DFT results

non-polar orthorhombic (Pbcn) HfO2 with Zr on 50% of the cation sites, with the dopants filling adjacent cation planes in turn, normal to the polar phase's b axis (stress-free, Hf16Zr16O64 cell) was studied in HSE06 on r2SCAN+rVV10 geometries (remark: not checked against measurements), where its highest occupied level relative to that of the polar Pca2_1 phase, aligned at the anions equals -0.42 eV and its E_CBM − E_CBM(polar Pca21 phase), aligned at the anions equals 0.11 eV.

HfO2, tetragonal, S.G. P42/nmc, cation sites 3.12% Lu and 3.12% Ta (stress-free, one quasi-random Hf30LuTaO64 cell) was studied in HSE06 on r2SCAN+rVV10 geometries (remark: not checked against measurements), where its highest occupied level relative to that of the polar Pca2_1 phase, aligned at the anions equals -0.14 eV and its E_CBM − E_CBM(polar Pca21 phase), aligned at the anions equals 0.13 eV.

Gd,Ge-codoped t-HfO2 (P42/nmc) with 12.5% Gd and 6.25% Ge on the cation sublattice and 3.12% of O sites vacant for charge compensation (stress-free, one quasi-random Hf26Gd4Ge2O62 cell) was studied in HSE06 on r2SCAN+rVV10 geometries (remark: not checked against measurements; the tetragonal cell is distorted, and is tetragonal only on average; 4f levels left out), where its highest occupied level relative to that of the polar Pca2_1 phase, aligned at the anions equals -0.01 eV and its E_CBM − E_CBM(polar Pca21 phase), aligned at the anions equals 0.59 eV.

the tetragonal P42/nmc phase of ZrO2 in which strontium replaces 6.25% of the cations, filling consecutive cation planes normal to the polar phase's b axis one at a time, and 3.12% of the oxygen atoms are removed for charge balance (stress-free, Zr30Sr2O62 cell) was studied in HSE06 on r2SCAN+rVV10 geometries (remark: not checked against measurements), where its highest occupied level relative to that of the polar Pca2_1 phase, aligned at the anions equals -0.04 eV and its E_CBM − E_CBM(polar Pca21 phase), aligned at the anions equals 0.28 eV.

antipolar Pbca-HfO2 with 6.25% of the host cations replaced by indium and 6.25% by niobium (stress-free, one quasi-random Hf28In2Nb2O64 cell) was studied in HSE06 on r2SCAN+rVV10 geometries (remark: not checked against measurements), where its highest occupied level relative to that of the polar Pca2_1 phase, aligned at the anions equals -0.11 eV and its E_CBM − E_CBM(polar Pca21 phase), aligned at the anions equals -0.05 eV.

lanthanum-doped tetragonal HfO2 (space group P42/nmc) with La on 12.5% of its cation sites and compensating vacancies on 3.12% of its O sites (stress-free, one quasi-random Hf28La4O62 cell) was studied in HSE06 on r2SCAN+rVV10 geometries (remark: not checked against measurements; the tetragonal cell is distorted, and is tetragonal only on average; nearer to cubic than to tetragonal), where its highest occupied level relative to that of the polar Pca2_1 phase, aligned at the anions equals -0.03 eV and its E_CBM − E_CBM(polar Pca21 phase), aligned at the anions equals -0.08 eV.

Within HSE06 on r2SCAN+rVV10 geometries, Ba-doped Pbcn HfO2 (9.38 cat.% Ba) with compensating O vacancies on 4.69% of O sites (stress-free, one quasi-random Hf29Ba3O61 cell) (remark: not checked against measurements; a more distorted form of the stress-free polar phase is lower) is found to have a highest occupied level relative to that of the polar Pca2_1 phase, aligned at the anions of -0.12 eV and an E_CBM − E_CBM(polar Pca21 phase), aligned at the anions of 0.27 eV.

lutetium and niobium co-doped HfO2, monoclinic P21/c polymorph, 6.25% and 6.25% of cation sites respectively (stress-free, one quasi-random Hf28Lu2Nb2O64 cell) was studied in HSE06 on r2SCAN+rVV10 geometries (remark: not checked against measurements), where its highest occupied level relative to that of the polar Pca2_1 phase, aligned at the anions equals 0.03 eV and its E_CBM − E_CBM(polar Pca21 phase), aligned at the anions equals -0.08 eV.

Within HSE06 on r2SCAN+rVV10 geometries, antipolar Pbca-ZrO2 with 6.25% of the host cations replaced by barium and 3.12% of the oxygen sites left vacant to compensate (stress-free, one quasi-random Zr30Ba2O62 cell) (remark: not checked against measurements) is found to have a highest occupied level relative to that of the polar Pca2_1 phase, aligned at the anions of -0.10 eV and an E_CBM − E_CBM(polar Pca21 phase), aligned at the anions of 0.00 eV.

Within HSE06 on r2SCAN+rVV10 geometries, the antipolar Pbca phase of Hf0.5Zr0.5O2 with 6.25% Ce substitution on the cation sublattice (stress-free, one quasi-random Hf15Zr15Ce2O64 cell) (remark: not checked against measurements) is found to have a highest occupied level relative to that of the polar Pca2_1 phase, aligned at the anions of -0.11 eV and an E_CBM − E_CBM(polar Pca21 phase), aligned at the anions of 0.02 eV.

Within HSE06 on r2SCAN+rVV10 geometries, tetragonal (P42/nmc) Hf0.5Zr0.5O2 with Al on 12.5% of the cation sites, Ti on 6.25% of the cation sites and compensating vacancies on 3.12% of the O sites (stress-free, one quasi-random Hf13Zr13Al4Ti2O62 cell) (remark: not checked against measurements; a more distorted form of the stress-free polar phase is lower) is found to have a highest occupied level relative to that of the polar Pca2_1 phase, aligned at the anions of -0.11 eV and an E_CBM − E_CBM(polar Pca21 phase), aligned at the anions of 0.17 eV.

antipolar orthorhombic (Pbca) ZrO2 with Sc on 6.25% of the cation sites and compensating vacancies on 1.56% of the O sites (stress-free, one quasi-random Zr30Sc2O63 cell) was studied in HSE06 on r2SCAN+rVV10 geometries (remark: not checked against measurements), where its highest occupied level relative to that of the polar Pca2_1 phase, aligned at the anions equals -0.11 eV and its E_CBM − E_CBM(polar Pca21 phase), aligned at the anions equals -0.06 eV.